* BaRhSn in P213: r2SCAN DOS at the Fermi level 0.80 per eV per atom